Computed values

wurtzite AlN (P63mc), N on Al's site, charge +3, spin 1/2, about Cs symmetry, nucleus: N with 3 N at 1.31 to 1.38 Å, part of the defect, 2.82 Å from the atom with the most spin by r2SCAN on HSE06 geometries (remark: in a test radical the isotropic part was over 25% off the all-electron value) => isotropic hyperfine parameter A_iso of ¹⁴N 2.14 MHz, ¹⁴N anisotropic hyperfine constant b (A∥ = a + 2b) 0.56 MHz
amorphous In-Ga-Zn oxide (In:Ga:Zn = 1:3:2), O atom (of a hydroxyl; neighbours Zn at 2.00 Å (which has 4 O), Zn at 2.06 Å (4 O), In at 2.26 Å (5 O); H at 1.000 Å; 1.0 Å from the defect) at interstitial H (charge +1; as a hydroxyl; nearest metals Zn at 2.5 Å, In at 2.5 Å, Ga at 2.5 Å, Zn at 2.6 Å and In at 2.7 Å), 1 eV broadening, energy scale calibrated to ZnO's measured peak by LAK with a full core hole on r2SCAN geometries (remark: not checked against measurements; a learned potential made the glass) => absolute height of the 1st of 3 peaks in the oxygen K-edge absorption spectrum 0.72 Mb, σ_peak (O K-edge, 2nd of 3 peaks) 0.78 Mb, σ_abs at the 3rd of 3 O K-edge peaks 1.39 Mb
a-SiBCN (8 at.% H, Si28B24N54C8H10 supercell), one Kr atom by r2SCAN+rVV10 (remark: not checked against measurements; the glass is a bond-switching model) => median permeation barrier over 5 cells (highest point on the lowest-barrier path through the glass, relative to the free gas) 2.20 eV, E_top − E_gas for permeation, ZPE included (highest point of the easiest path through the glass above the free-gas level, 5-cell median) 2.22 eV
amorphous multicomponent oxide with In, Ga and Zn cations in a mole ratio of 10:1:1, Ga atom (bonded to 4 O; 2.62 Å from the defect) at interstitial H (charge +1; as a hydroxyl; nearest metals Zn at 2.4 Å, In at 2.6 Å, Ga at 2.6 Å, In at 2.7 Å and In at 2.8 Å) by LAK on r2SCAN geometries (remark: such values missed their lab check; a learned potential made the glass) => ⁷¹Ga C_Q 11.8 MHz
reaction Mo(C6H6)2* → Mo(cyclo[CCHCHCHCHCH])(C6H6)* + H* on Mo(110) precovered with 4.6 H per nm², cell cross-section 1.75 nm^2 by optB88-vdW//rev-vdW-DF2 (remark: the same calculation in rev-vdW-DF2 missed its lab check on clean surfaces' barriers; any barrier to entering the layer is left out) => TS energy vs. gas-phase reactant -0.98 eV
first intermediate in the cleavage of the B–O bond of the B2O3 cluster model B(OH)2-OB(OH)2 by H3PO4 in aqueous solution, 3 further explicit waters, etchant at 1 mol/L, associative path; at this point: adduct by ωB97M-V/SMD//B3LYP-D4 => B-O Wiberg bond order (bond to the leaving group) 0.75, IAO charge on the central B atom 0.89 e, IAO charge on the leaving O -0.73 e
hydrogen loss from adsorbed Si3H8 (Si3H8* → SiH3SiH2SiH2* + H*) on the Mo/Si-terminated (110) slab of tetragonal MoSi2 by RPBE//rev-vdW-DF2 (remark: an adsorbate has partly split; it probably has a faster way to split) => forward activation barrier from the adsorbed reactant 0.88 eV
single H trapped at an O vacancy in amorphous In–Zn–O with an In:Zn cation ratio of 1:2 by DD-PBE0 (remark: a learned potential made the glass; not checked against measurements; some of its traps are shallow in r2SCAN, and may ionise in a larger cell) => standard deviation of the (+1/-1) charge transition level over sites 0.26 eV, spread (1σ) of the +1/-1 defect transition level over sites, once any downhill hop has occurred in each charge state 0.24 eV